Simulation summary

Crystal	Case	Method	Partial charge on the central Ge from IAO population analysis [e]	Charge of the departing Ge atom in the intrinsic atomic orbital basis [e]	Ge-O WBO (newly formed bond)
intermediate in the aqueous cleavage of the Ge-Ge bond of GeH3-GeH3 (a cluster model of germanium) by water	3 further explicit waters, in pure water, direct path with no adduct; at this point: with the bond broken and a new group on the center	ωB97M-V/SMD//B3LYP-D4	0.82	-0.25	0.62